* O-covered Ir(111) (0.25 ML, fcc sites, 2×2), surface Ir atom (bonded to O and 9 Ir, and to Cl of the adsorbate; 1.1 Å below the adsorbate-free surface's top heavy atom) beside intact adsorbed MoOCl4, coverage 0.98 per nm²: RPBE ΔSCF on r²SCAN+rVV10 geometries (remark: its lab check passed, but had no case like this; at best metastable, as a reacted form is lower) Ir 4f7/2 core-level binding energy relative to E_F (calibrated against one experimental peak) 60.94 eV, Ir 4f7/2 BE shift from the substrate signal 0.13 eV